Q: What does HSE06 on r2SCAN+rVV10 geometries give for Ba,W-codoped polar orthorhombic HfO2 (Pca2₁) with 6.25% Ba and 6.25% W on the cation sites (zero external stress, single Hf28Ba2W2O64 SQS cell, concerted ferroelectric switching via tetragonal geometry)?
A: The calculated VBM–CBM gap (at the transition state) is 4.18 eV.

Q: What does r2SCAN+rVV10 give for cubic (zinc blende) ZnO with 8.33 cation% substitutional Na and compensating O vacancies (4.17% of O sites) (fully relaxed, single Zn44Na4O46 SQS) (remark: the same calculation in HSE06 missed its lab check)?
A: The calculated VBM–CBM gap (counting any defect levels) is 0.98 eV.

Task: estimate the rev-vdW-DF2 result for AbBcA BaCcB-stacked bilayer Al2Te3 (α-In2Se3 structure) with the tetrahedral sides facing outward (stacking written from the bottom layer up, anion sites capitalized) (remark: not checked against measurements).
Answer: calculated VBM–CBM gap 0.74 eV

Task: estimate the HSE06 on r2SCAN+rVV10 geometries result for antipolar orthorhombic (Pbca) Hf0.5Zr0.5O2 with Ce on 12.5% of the cation sites (clamped to the polar phase's (001) plane at 0% biaxial strain, in its own lowest orientation, one quasi-random Hf14Zr14Ce4O64 cell) (remark: not checked against measurements).
Answer: calculated VBM–CBM gap (counting any defect levels) 3.99 eV